DFT results

tetragonal Ti-Re-Ir compound Ti2ReIr in P4/mmm, tetragonal by r2SCAN meta-GGA => formation energy -0.82 eV per atom
hexagonal Ti4In3B2 (titanium indium boride) in P-6m2, hexagonal by r2SCAN meta-GGA => formation energy -0.49 eV per atom
monoclinic Sn2RuSe6 (tin ruthenium selenide) in C2/m, monoclinic by r2SCAN+rVV10 => formation energy -0.30 eV per atom
hexagonal gallium(III) fluoride (GaF3) in P6322, hexagonal by r2SCAN+rVV10 => formation energy -2.93 eV per atom [lab value: GaF3 (R-3c): formation enthalpy -1163 kJ/mol, or -3.0134 eV/atom (298 K)]
monoclinic K4Fe3GaO8 (potassium iron gallium oxide) in Cc, monoclinic by r2SCAN+U => formation energy -1.85 eV per atom
CaCu5-type GdFe5 by r2SCAN meta-GGA => formation energy 0.00 eV per atom
Pa2TcGa in Fm-3m by r2SCAN meta-GGA => formation energy -0.06 eV per atom
rhombohedral Be4BC2 in R-3m, rhombohedral by r2SCAN meta-GGA => formation energy -0.10 eV per atom
tetragonal Fe-Pt-Al compound Fe2Pt5Al in P4/mmm, tetragonal by r2SCAN meta-GGA => formation energy -0.50 eV per atom
Mn2GaSn in P4/mmm by r2SCAN meta-GGA => formation energy -0.03 eV per atom
monoclinic Ga2Ge2O6(C2O6) in C2/c, monoclinic by r2SCAN+rVV10 => formation energy -1.61 eV per atom
V3C2 in C2/m, no spin by r2SCAN meta-GGA => formation energy -0.63 eV per atom